| compound | system | functional | remark | result |
|---|---|---|---|---|
| bixbyite-phase In2O3(111) after hydroxylation, with 3.4 OH/nm² in bridging positions | surface In atom (bonded to 5 O; 1.5 Å below the adsorbate-free surface's top heavy atom) beside the adsorbed product of the step O-H* + MgCp2 → O-Mg(C5H5)* + CpH, surface coverage 0.56 nm⁻² | HSE06 ΔSCF on r2SCAN+rVV10 geometries | its lab check passed, but had no case like this; its calibration, in a metal, may not carry over; the product may have lower forms | core-level In 3d5/2 binding energy (from the vacuum level of the adsorbate-free surface, calibrated to one measured line) 448.82 eV |
| AlN(10-10) with one NH2 on each surface Al atom and one H on each surface N atom | In atom (bonded to 3 C, and to N of the surface) of intact adsorbed InMe3, surface coverage 1.08 nm⁻² | r2SCAN ΔSCF on r2SCAN+rVV10 geometries | its lab check passed, but had no case like this; its calibration, in a metal, may not carry over | core-level In 3d5/2 binding energy (from the vacuum level of the adsorbate-free surface, calibrated to one measured line) 447.86 eV |
| W(110)-(2×1) with 0.5 ML of O in threefold hollow sites | In atom (in C2H6In; bonded to 2 C, and to 3 W of the surface) of the adsorbed product of the step InMe3 → InMe2* + Me*, surface coverage 0.88 nm⁻² | r2SCAN ΔSCF on r2SCAN+rVV10 geometries | its lab check passed, but had no case like this; its calibration, in a metal, may not carry over; the product may have lower forms | core-level In 3d5/2 binding energy (from the Fermi level, calibrated to one measured line) 444.04 eV |
| TiN(111), with a full layer of NH in the places of the next N | In atom (in C2H6In; bonded to 2 C, and to 2 N of the surface) of the adsorbed product of the step N-H* + InMe3 → N-InMe2* + CH4, coverage 1.08 per nm² | RPBE ΔSCF on r2SCAN+rVV10 geometries | its lab check passed, but had no case like this; an idealized termination; its calibration, in a metal, may not carry over; the product may have lower forms; the hole is probably overscreened in this small cell | core-level In 3d5/2 binding energy (from the Fermi level, calibrated to one measured line) 444.63 eV |
| silanol-terminated SiO2 (α-cristobalite, (101) face) with 4.9 single ≡Si–OH sites per nm² | In atom (bonded to 2 C and O, and to O of the surface) of intact adsorbed InMe2(OiPr), surface coverage 0.61 nm⁻² | HSE06 ΔSCF on r2SCAN+rVV10 geometries | its lab check passed, but had no case like this; its calibration, in a metal, may not carry over; at best metastable, as a reacted form is lower | core-level In 3d5/2 binding energy (from the vacuum level of the adsorbate-free surface, calibrated to one measured line) 450.62 eV |
| pristine InAs(110) | surface In atom (bonded to 3 As, and to Cl of the adsorbate; 0.3 Å below the adsorbate-free surface's top heavy atom) beside the adsorbed product of the step MoO2Cl2 → MoO2Cl* + Cl*, surface coverage 0.64 nm⁻² | r2SCAN ΔSCF on r2SCAN+rVV10 geometries | its lab check passed, but had no case like this; its calibration, in a metal, may not carry over; the product may have lower forms | core-level In 3d5/2 binding energy (from the vacuum level of the adsorbate-free surface, calibrated to one measured line) 449.20 eV |